First-principles data

Calculations on Hf(NEtMe)4 adsorbed on amorphous SiO2 with 4.1 Si-CH3 per nm² (coverage 0.69 per nm², intact) with rev-vdW-DF2//r2SCAN+rVV10 (remark: not checked against measurements; one small patch, and a learned potential made the glass) yield an adsorption energy (negative if bound) of -0.83 eV.

Calculations on trifluoroacetylacetone (enol) adsorbed on bare Si(100), with buckled dimers (p(2×2)) (coverage 0.85 per nm², intact) with ωB97M-V//r2SCAN+rVV10 (remark: the same calculation in r2SCAN+rVV10 missed its lab check) yield an adsorption energy (negative if bound) of -3.38 eV.

Calculations on O2/m-HfO2(001) (clean surface) (coverage 0.95 per nm², intact) with ωB97M-V//r2SCAN+rVV10 (remark: not checked against measurements; the surface is metastable, as it has a lower form) yield an adsorption energy (negative if bound) of -0.41 eV.